PBEsol predicts that NaCuS in #194 has an elastic Debye temperature of 347.9 K.

HSEsol predicts that SiGe4C in #156 has an elastic Debye temperature of 447.6 K.